Formula	Symmetry	Case	expt.	Method	Remark	E_form [eV per atom]
Pt2YGe2	I4/mmm	-	-	AM05	doubtful: it includes the strain energy of another functional's geometry	-0.83
CdAlZr4C2	P-6m2	-	-	r2SCAN	-	-0.72
Al5Ni2RhRu2	R-3m	-	-	PBEsol	-	-0.77
K2CsOCl	P4/mbm	-	-	PBEsol	-	-1.41
TlCuTe2	P-4m2	-	TlCuTe2 (phase not stated): formation enthalpy = -72.6 kJ/mol (298 K, EMF)	BEEF-vdW	-	-0.10
La2CoCrO6	R-3	-	-	vdW-DF-C09	doubtful: it includes the strain energy of another functional's geometry	-2.84
C8H6S2	P2_1/c	-	-	optB88-vdW	doubtful: it includes the strain energy of another functional's geometry	0.01
Cs2TaI6	P-3m1	-	-	LDA	-	-1.46
YGeTaO6	P-31m	-	-	r2SCAN	-	-2.94
Mg5Ti4Sc	P4/mmm	-	-	PBEsol	-	0.20
Ti2TaSi3	Cmmm	-	-	r2SCAN	-	-0.43
In2AsPS6	Pmmm	-	-	PBEsol	-	-0.15
Au2Sn3Pb	P42/mcm	-	-	LDA	doubtful: it includes the strain energy of another functional's geometry	-0.11
NiAgCo4	P-6m2	-	-	LDA	doubtful: it includes the strain energy of another functional's geometry	0.21
Y4CoPtPd	P2/m	-	-	SevenNet-l3i5 (machine-learned potential)	-	-0.67
In4TeSe2S	P3m1	-	-	PBEsol+D3(BJ)	doubtful: it includes the strain energy of another functional's geometry	-0.41
CdAgCsS2	I-4m2	-	-	SevenNet-0 (machine-learned potential)	-	-0.67
Sn3Zn3TaZr2Mg3	P-1	P-1 chemical order, 56% hetero-pairs	-	r2SCAN	-	-0.18
Zn2SnMg2Te5	I-4m2	-	-	PBEsol	-	-0.44
MgAlInHfO6	R3	-	-	WC	doubtful: it includes the strain energy of another functional's geometry	-2.73
NiNb3W2	Pmmm	-	-	HSE06	-	0.37
SbAl2NAs2	Imm2	-	-	LAK	doubtful: it includes the strain energy of another functional's geometry	-0.09
SrMgSi	Pnma	-	-	vdW-DF-cx	-	-0.51
BiAs2SbSe2Te4	Pm	-	-	r²SCAN+rVV10	-	-0.10